## thermal ALD of Al3Sc on Al/Sc-terminated Al3Sc(111) from Sc(MeCp)3, then Al(C2H5)3, doses: 10 Pa for 2 s then 100 Pa for 10 s, with 5 s purges
a mean-field microkinetic model on optB88-vdW//rev-vdW-DF2 (worse than guessing on published processes) results
remark: this model missed its lab check; growth from the precursor alone may be false; the precursor already loosens a ligand as it lands; the model has no sink for the precursor's carbon, so any that stays limits growth; no growth of Al3Sc, with solid C favoured; that may be false, as this functional puts deposition too far uphill; the co-reactant alone keeps depositing its own metal; not yet steady
net Al deposition per ALD cycle at 300 °C: 0.47 atoms/nm²
net Sc deposition per ALD cycle at 300 °C: 0.00 atoms/nm²